Simulation summary

With PBEsol+SOC, we obtain for SbRuO3 in R3c (on the lattice of SbCrO3) a DOS near E$_F$ (about ±0.4 eV) of 0.550 states/eV per atom. With HSE12s, we obtain for Zn$_3$Ag$_3$Pd$_2$CoSc$_3$ in #44 a DOS near E$_F$ (about ±0.4 eV) of 0.438 states/eV per atom, a spin polarisation of the electronic states near the Fermi level of 0.92 %, a largest atomic spin magnetic moment of 2.011 μ_B and a formation energy referenced to the F$\bar{4}$3m phases of ScPdAgZn and ScCoAgZn of -2.025 meV/atom. With DFT-HSE06, we obtain for AlMoV$_4$ in #123 a DOS near E$_F$ (about ±0.4 eV) of 0.616 states/eV per atom. With optB88-vdW, we obtain for HfCu$_2$Se$_3$ in #11 (on the lattice of Cu2HfS3) a DOS near E$_F$ (about ±0.4 eV) of 0.072 states/eV per atom.